We ran PBE on InCu7O4 (P2/m) (-1.5% biaxial strain in the (100) plane) (remark: doubtful) and found that its direction-averaged hole mass m$_h$ (harmonic mean) is 1.113 mₑ. When Ruddlesden-Popper strontium orthotitanate (I4/mmm, no. 139) (under 6 GPa) is calculated with r2SCAN, the direction-averaged hole mass m$_h$ (harmonic mean) is 1.466 mₑ. When KLi2F3 (Immm) (at 4.5 GPa) is calculated with PBE+D3(BJ) (remark: doubtful), the direction-averaged hole mass m$_h$ (harmonic mean) is 3.046 mₑ. When cubic CdZnSc$_4$O$_8$ (F-43m, no. 216) (under +1.5% shear between [110] and [001]) is calculated with r2SCAN, the direction-averaged hole mass m$_h$ (harmonic mean) is 0.992 mₑ, the strain energy per atom is 0.723 meV per atom and the tangential stress is 1.221 GPa. We ran LDA on hexagonal ZnIn$_2$TiN$_4$ (P-6m2, no. 187) and found that its direction-averaged hole mass m$_h$ (harmonic mean) is 0.981 mₑ. We ran vdW-DF on anatase TiO2 (I41/amd) and found that its direction-averaged hole mass m$_h$ (harmonic mean) is 1.523 mₑ. In experiments on it, the hole mass is 0.8 m_e (anatase). When trigonal ordered InSe$_{0.75}$S$_{0.25}$ (P3m1, no. 156) is calculated with PBE+D3(BJ), the direction-averaged hole mass m$_h$ (harmonic mean) is 0.173 mₑ, the arithmetic mean of the Voigt and Reuss shear moduli is 13.93 GPa, the Young's modulus (Voigt–Reuss–Hill average) is 35.78 GPa, the elastic stiffness c11 is 66.38 GPa and the elastic stiffness c12 is 21.99 GPa. We ran r2SCAN on B5P2As2Sb (Imm2) and found that its direction-averaged hole mass m$_h$ (harmonic mean) is 0.245 mₑ. We ran LDA on rhombohedral In$_3$GaSe$_2$S$_2$ (R3m, no. 160) and found that its direction-averaged hole mass m$_h$ (harmonic mean) is 0.160 mₑ. We ran GFN1-xTB (tight binding) on 4H-silicon carbide and found that its direction-averaged hole mass m$_h$ (harmonic mean) is 1.051 mₑ. Experimentally, it has a hole mass of 1 m_e (4H, 300 K). We ran LDA on Na2AgBi3S6 (C2/m) (+0.5% biaxial strain in the (001) plane) and found that its direction-averaged hole mass m$_h$ (harmonic mean) is 0.451 mₑ. When GaAlN2 (R3m) (+3% biaxial strain in the (0001) plane) is calculated with PW91, the direction-averaged hole mass m$_h$ (harmonic mean) is 0.547 mₑ, the strain energy per atom is 26.02 meV per atom and the average of the two in-plane principal stresses (tension taken as positive) is 12.00 GPa. We ran PBEsol on trigonal ordered Mg$_{0.5}$Cd$_{0.5}$Te (P3m1, no. 156) and found that its direction-averaged hole mass m$_h$ (harmonic mean) is 0.296 mₑ. When tetragonal MgLaInO$_4$ (I4mm, no. 107) (using the MgLaYO$_4$ cell parameters) is calculated with TPSS, the direction-averaged hole mass m$_h$ (harmonic mean) is 1.897 mₑ. When orthorhombic In$_2$AlN$_3$ (Cmc2$_1$, no. 36) (under biaxial strain of +2.25% in the (100) plane) is calculated with PBE+D4, the direction-averaged hole mass m$_h$ (harmonic mean) is 0.205 mₑ, the strain energy per atom is 11.60 meV per atom and the average of the two in-plane principal stresses (tension taken as positive) is 6.236 GPa. When monoclinic GeC$_3$O$_8$ (C2, no. 5) (+3% axial strain in the [100] direction) is calculated with mBJ, the direction-averaged hole mass m$_h$ (harmonic mean) is 2.646 mₑ. When monoclinic Rb$_6$ClBr$_5$ (C2/m, no. 12) (under biaxial strain of +1% in the (100) plane) is calculated with PBEsol (remark: doubtful), the direction-averaged hole mass m$_h$ (harmonic mean) is 1.111 mₑ. When α-SnSe (Pnma) is calculated with rev-vdW-DF2 (remark: doubtful: the k-points may have missed a band edge, or a crossing of bands), the direction-averaged hole mass m$_h$ (harmonic mean) is 0.274 mₑ. In experiments on SnSe (Pnma), the hole mass is 0.15 m_e (orthorhombic, distorted NaCl). We ran PBEsol on orthorhombic Pb$_4$Zr$_2$Sb$_2$O$_{13}$ (Imm2, no. 44) and found that its direction-averaged hole mass m$_h$ (harmonic mean) is 0.889 mₑ. We ran PBE on monoclinic W$_3$MoSe$_5$Te$_3$ (Pm, no. 6) (remark: doubtful) and found that its direction-averaged hole mass m$_h$ (harmonic mean) is 0.621 mₑ. When monoclinic MgCdZn$_2$Si$_2$O$_8$ (C2, no. 5) (under biaxial strain of -0.5% in the (010) plane) is calculated with PBEsol (remark: doubtful), the direction-averaged hole mass m$_h$ (harmonic mean) is 2.851 mₑ. We ran PBEsol on monoclinic MgCd$_3$Zn$_4$O$_8$ (Pm, no. 6) (remark: doubtful: the gap is so narrow that the bands may be inverted) and found that its direction-averaged hole mass m$_h$ (harmonic mean) is 0.282 mₑ. We ran LDA on W3MoS4Se4 (Pm) (-0.75% uniaxial strain along [010]) and found that its direction-averaged hole mass m$_h$ (harmonic mean) is 0.807 mₑ. When trigonal ordered In$_{0.75}$Ga$_{0.25}$Se (P3m1, no. 156) is calculated with r2SCAN+D4, the direction-averaged hole mass m$_h$ (harmonic mean) is 0.211 mₑ.